DFT results

ordered PtGe0.5Si0.5(100) slab [Pmn2_1], slab thickness = 3.6 Å / GGA-PBEsol / surface energy γ 1.14 J/m2
zirconium germanate(100) slab [Cmmm], slab thickness = 9.8 Å / GGA-PBEsol / surface energy γ 1.01 J/m2
Al2CuCo(010) slab [Cmmm], slab thickness = 5.6 Å / MACE-MPA-0 (machine-learned potential) / surface energy γ 1.70 J/m2
ZrSiO4 [F-43m], (110) surface, 8.8 Å film / PW91 / surface energy γ 1.43 J/m2
WCrB2(010) slab [Amm2], slab thickness = 9.1 Å / GGA-PBE (remark: doubtful) / surface energy γ 3.87 J/m2
Al5Ga(100) slab [C2/m], slab thickness = 6.0 Å / GGA-PBE (remark: doubtful: it includes the strain energy of another functional's geometry) / surface energy γ 0.93 J/m2
ordered Ta0.5Nb0.5C(11-20) slab [P-6m2], slab thickness = 4.5 Å / PET-MAD-S 1.6 (machine-learned potential) / surface energy γ 2.97 J/m2
tetragonal silicon disulfide(110) slab, slab thickness = 11.4 Å / MACE-MPA-0 (machine-learned potential) / surface energy γ 0.46 J/m2
Mg2AsCl [R3m], (11-20) surface, 8.7 Å film / GGA-PBEsol / surface energy γ 0.30 J/m2
FeB-type NiY(001) slab, slab thickness = 8.1 Å / r²SCAN (remark: doubtful: it includes the strain energy of another functional's geometry) / surface energy γ 1.39 J/m2
B2 PdAl [Pm-3m], (110) surface, 10.9 Å film / RPBE / surface energy γ 1.04 J/m2
bcc iron(111) slab, slab thickness = 4.9 Å / GGA-PBE (remark: doubtful: it includes the strain energy of another functional's geometry) / surface energy γ 2.82 J/m2; vs experimental value: Fe (δ, Im-3m): mean surface energy 2.08 J/m² (at the melting point)